Calculated properties

## a-Al$_2$O$_3$/a-In$_3$GaZn$_2$O$_8$ interface with a nearby oxygen vacancy, 0.4 Å from interface 2 in a-Al$_2$O$_3$, coordinated by 2 Al and 2 Zn, E$_F$ at the a-In$_3$GaZn$_2$O$_8$ VBM, chemical potential referenced to O$_2$ molecules
HISS results
remark: one site in one model; a lower structure may be missing; not checked against measurements
E^f (q = +2): -2.18 eV

## the reaction Cu(cyclo[CCHCHCHCH])* → Cu* + cyclo[CCHCHCHCH]* on Al-terminated θ-CuAl2(001)
rev-vdW-DF2 results
remark: this method puts whole depositions too far uphill; the surface itself rearranges
reaction energy with each species adsorbed separately: -0.02 eV

## gas-phase dissociation GeH2(NCMe) → GeH(NCMe) + H, NCMe: acetonitrile
B2GP-PLYP-D3(BJ)//ωB97X-D3(BJ) results
remark: not checked against measurements
D_0: 2.86 eV

## alpha-Al$_2$O$_3$ [R-3c, no. 167], iron-for-aluminum substitution, using elemental reference phases for the atomic chemical potentials
HSE06 hybrid DFT results
remark: a hybrid suits this metal reservoir poorly; not checked against measurements
charge-state -2 formation energy (E$_F$ at the VB maximum): 15.64 eV

## first intermediate in the aqueous cleavage of the Si-Si bond of Si(OSiH3)2(SiH3)-SiH3 (a cluster model of silicon under its native oxide) by OH⁻, 3 further explicit waters, etchant at 1 mol/L, associative path; at this point: adduct
B3LYP-D4/C-PCM results
Si-Si bond distance (bond to the leaving group): 2.361 Å

## amorphous form of InGaZnO$_4$, O atom (bonded to 1 In, 1 Ga and 2 Zn; 3.37 Å from the defect) at an O vacancy (charge 0; the missing O was bonded to 1 In, 1 Ga and 1 Zn; nearest metals In at 1.4 Å, Ga at 1.6 Å, Zn at 2.3 Å, Zn at 2.8 Å and Zn at 3.0 Å)
HSE06 on r2SCAN geometries results
remark: such values missed their lab check; a learned potential made the glass
¹⁷O C_Q: -1.48 MHz

## amorphous Ta2O5 with 4.7 OH per nm², reaction O-H* + Ru(EtCp)(NC4H4) → O-Ru(NC4H4)* + EtCpH (Ru(EtCp)(NC4H4) = (ethylcyclopentadienyl)(pyrrolyl)ruthenium), 1.27 nm² cell, gas at 10 Pa
transition-state theory on r2SCAN+rVV10 results
remark: this method missed its lab check on sticking probabilities; one patch of a glass that a learned potential made; the slab has a lower form; with estimated vibrations
log10 of the forward prefactor in s⁻¹ at 250 °C, with the adsorbed state as the initial state: 13.0
log10 of the forward rate constant from the adsorbed state (s⁻¹) at 250 °C: -8.2

## CoSi [P2$_1$3, no. 198], C randomly substituted for Si, 12.0 defects per 100 lattice sites, i.e. 24% of the Si sublattice
r2SCAN on PBEsol geometries results
remark: many defects may have changed form on relaxing; not fully relaxed
estimated relative weight of Co states in the Fermi-level PDOS: 95 %
estimated relative weight of Si states in the Fermi-level PDOS: 4 %
estimated relative weight of C states in the Fermi-level PDOS: 2 %

## 2H-phase WS$_2$ (P63/mmc) with 4.17% Ta-for-W substitution (dopant concentration 7.7×10²⁰ cm⁻³), layered bulk crystal, periodic neutral dopants, pristine r2SCAN+rVV10 cell, no SOC
TASK on r2SCAN+rVV10 geometries results
remark: the same calculation in HSE06 missed its lab check
optical mass for E ∥ c in the rigid-band model of the undoped crystal at matched hole density: 0.923 m_e
optical (conductivity) effective mass of holes normal to the c axis (undoped host, RBA, same carrier density): 0.698 m_e

## gas-phase reaction Ru(tBu-amd)2(CO)2 + H2 → RuH(tBu-amd)(CO)2 + HtBu-amd, tBu-amd: N,N'-di-tert-butylacetamidinato
transition-state theory on PBE0-D3(BJ) results
remark: not checked against measurements; oxidative addition wasn't searched
log10 of the pseudo-first-order rate constant in s⁻¹ at 100 Pa of co-reactant and 200 °C: -11.3
log10 of the pseudo-first-order rate constant in s⁻¹ at 100 Pa of co-reactant and 300 °C: -8.7
log10 of the pseudo-first-order rate constant in s⁻¹ at 100 Pa of co-reactant and 400 °C: -6.8

## P21/c monoclinic HfO$_2$ with cation-site Sc (6.25%) and anion-site F (3.12%), relaxed lattice parameters and positions (zero stress), one Hf$_{30}$Sc$_2$O$_{62}$F$_2$ SQS, no configurational averaging
r2SCAN meta-GGA results
remark: not checked against measurements
smallest pseudocubic lattice constant: 5.119 Å
b$_{pc}$ (a$_{pc}$ ≤ b$_{pc}$ ≤ c$_{pc}$): 5.173 Å
max(a$_{pc}$, b$_{pc}$, c$_{pc}$): 5.297 Å

## NiAl(110) (clean surface), N atom (bonded to 2 C and Zr, and to Al of the surface; one of 2 alike) of intact adsorbed Zr(NMe2)4, coverage 1.08 × 10¹⁴ cm⁻²
r2SCAN on r2SCAN+rVV10 geometries results
Bader effective charge of nitrogen in the ground state: -1.47 e
Bader atomic charge q(N) in the core-hole final state, hole charge counted: -1.30 e
extra electrons in the adsorbate's Bader volumes with the core hole relative to the ground state (overestimate of charge transfer): 0.48

## amorphous indium-zinc oxide (1:1 In:Zn), In atom (bonded to 6 O at 2.13 to 2.37 Å), pristine, quenched model 3
r2SCAN with semicore states results
remark: such values missed their lab check, which had only other elements; a learned potential made the glass
nuclear quadrupole interaction constant C_Q(¹¹⁵In): 242 MHz

## reconstructed bare β-Si$_3$N$_4$(0001) after substitution of F for N (2.0 N sites per nm², 3 F per site), removal of one surface atom as SiF4(g), 1.50 nm² surface cell
r2SCAN+rVV10 results
remark: not checked against measurements; a rebuilt layer, which a real surface needn't reach; an upper bound
energy required for removal at the least strongly held site found, any ligands being taken from the surface: 10.47 eV

## CH$_3$NH(ads) → CH$_3$(ads) + NH(ads) on Mo$_3$Si(110) with Si termination
harmonic transition-state theory on rev-vdW-DF2 results
remark: this method missed its lab check on barriers
log10 k$_{fwd}$ (s⁻¹) at 200 °C: -6.1
log10 k$_{fwd}$ (s⁻¹) at 300 °C: -2.8
log10 k$_{fwd}$ (s⁻¹) at 400 °C: -0.5
log10 of the reverse rate coefficient in s⁻¹ per surface site at 300 °C, for unit coverages of the reacting species: -6.3

## amorphous indium-zinc oxide (1:2 In:Zn), interstitial H (charge 0; as H on metal; nearest metals Zn at 1.7 Å, In at 2.4 Å, Zn at 2.8 Å, In at 2.9 Å and Zn at 3.1 Å)
r2SCAN meta-GGA results
remark: not checked against measurements; a learned potential made the glass; the structure isn't a minimum in HSE06; this form is never the stable one in HSE06
In, Ga and H hyperfine-induced ESR width (SD of the full spectrum about its centre): 18.6 mT
rms width of the whole ESR spectrum from In, Ga and H hyperfine coupling with the dominant nucleus omitted: 13.3 mT
spin participation number divided by the number of atoms in the cell (N ≈ 160): 0.048

## SiH$_2$N(CH$_3$)$_2$(ads) on hex. MoSi$_2$(10-11) (Si-term.)
optB88-vdW//rev-vdW-DF2 results
remark: the same calculation in rev-vdW-DF2 missed its lab check; the surface itself rearranges; some starts fell apart, so it may be short-lived
formation energy w.r.t. CH$_4$(g) + NH$_3$(g) + SiH$_4$(g) + H$_2$(g): 0.18 eV

## bilayer WSe$_2$ on monolayer MoSe$_2$ with the bottom-to-top stacking sequence AbA/BaB/AcA, bottom-up stacking notation, uppercase anions, strained into a commensurate 1×1 cell
HSE06 on r2SCAN+rVV10 geometries results
remark: not checked against measurements
E$_v$(Γ) vs. top-surface vacuum level: -5.356 eV
layer 1 character of the valence-band maximum (bottom layer = 1): 12 %
layer 2 character of the valence-band maximum (bottom layer = 1): 59 %
layer 3 character of the valence-band maximum (bottom layer = 1): 30 %
conduction band edge at K with respect to the vacuum level above the slab: -3.825 eV
projected weight of the lowest-energy conduction band state on layer 1 from the bottom: 100 %

## P63mc ZnO containing 1.2×10²¹ cm⁻³ of In_Zn substitutional defects (2.78% of Zn sites), non-SOC calculation, ordered array of neutral impurities, host at its undoped r2SCAN lattice constants
r2SCAN meta-GGA results
remark: the same calculation in HSE06 missed its lab check
band-filling shift of the absorption edge for as many electrons in the rigid bands of the dopant-free host: 1.353 eV
m*$_{opt}$ (undoped host, rigid bands, same electron concentration): 0.470 m_e
unscreened plasma energy of the undoped host in the rigid-band approximation at the same electron concentration: 1.86 eV

## hydroxylated monoclinic (-111) HfO$_2$ with surface densities of 2.3 × 10¹⁴ cm⁻² terminal OH, 2.3 × 10¹⁴ cm⁻² bridging OH and 2.3 × 10¹⁴ cm⁻² H$_2$O, surface O atom (bonded to H and 3 Hf; donating an H bond to O; 1.5 Å below the adsorbate-free surface's top heavy atom) beside reacted HCOOH (split into CHO2 (on Hf) and H (on O)), coverage 0.76 × 10¹⁴ cm⁻²
r2SCAN+rVV10 results
remark: other products may be lower
bond length d(O-H): 1.00 Å
shortest O–Hf bond: 2.24 Å
longest O-Hf bond distance: 2.33 Å
H···acceptor distance of the hydrogen bond donated to O: 1.64 Å

## Mg at the Σ5 (001) twist grain boundary in bcc Mo, one solute atom per 0.99 nm²
RPBE results
remark: only its sign in r2SCAN was checked against measurements
free-surface minus interface segregation energy per solute atom (Rice-Wang, negative = embrittling), with the solute at its as-cleaved surface site: -1.23 eV

## amorphous indium-gallium oxide (1:1 In:Ga), Ga atom (bonded to 4 O; to 5 O without the defect; 2.98 Å from the defect) at interstitial H (charge -1; as H on metal; nearest metals Ga at 1.7 Å, In at 2.0 Å, In at 2.7 Å, Ga at 3.0 Å and In at 3.6 Å)
LAK on r2SCAN geometries results
remark: such values missed their lab check; a learned potential made the glass; usually not the lowest form at this charge
⁷¹Ga C_Q: -14.1 MHz

## HfZrO$_4$ [Pc, no. 7], tantalum-for-hafnium substitution, polar orthorhombic phase, Hf and Zr in alternate (001) planes, charge +1, atom: Hf with 7 O at 2.03 to 2.24 Å, 3.8 Å from the defect
PBEsol ΔSCF on r2SCAN geometries results
remark: such values missed their lab check, which had only other elements; the frozen core may make Hf's shifts 10 to 20% too large
Hf 4f core-level shift relative to the perfect crystal: 0.19 eV

## second intermediate in the aqueous cleavage of the Ge-O bond of Ge(OH)3-OSiH3 (a cluster model of SiGe's oxide) by NH3, 3 further explicit waters, etchant at 1 mol/L, associative path; at this point: adduct
ωB97M-V/SMD//B3LYP-D4 results
Wiberg index of the scissile Ge–O bond to the leaving group: 0.58
q$_{IAO}$(central Ge): 1.66 e
leaving O atom charge (IAO): -1.01 e
Wiberg bond index of the newly formed Ge–N bond: 0.45